Crystal  Symmetry  Theory  Computed band gap E$_g$ [eV]
monoclinic CsCaZnCl$_5$  C2/c  HSE06  6.22
monoclinic Tl$_2$AgTaS$_4$  C2  r²SCAN+rVV10  2.01
tetragonal Zn$_2$SiS$_4$  I-42m  PBE  2.70
orthorhombic TlInF$_4$  Cmcm  DD-r²SCANH with spin-orbit coupling  6.66